DFT results

Calculations on PCl6I (P-42_1m) with r2SCAN+rVV10 yield a mean Bader basin volume V_Bader of P of 6.0 Å3, a mean Bader basin volume V_Bader of I of 46.8 Å3 and a mean Bader basin volume V_Bader of Cl of 29.6 Å3.
Calculations on InMgLa2 (P4/mmm) with r2SCAN yield a mean Bader basin volume V_Bader of La of 29.2 Å3, a mean Bader basin volume V_Bader of Mg of 26.4 Å3 and a mean Bader basin volume V_Bader of In of 40.1 Å3.
Calculations on PtF4 (P2_12_12_1) with r2SCAN yield a mean Bader basin volume V_Bader of Pt of 12.4 Å3 and a mean Bader basin volume V_Bader of F of 12.5 Å3.
Calculations on Cr4FeF12 (Immm) with r2SCAN+U yield a mean Bader basin volume V_Bader of Fe of 9.7 Å3, a mean Bader basin volume V_Bader of Cr of 8.8 Å3 and a mean Bader basin volume V_Bader of F of 13.9 Å3.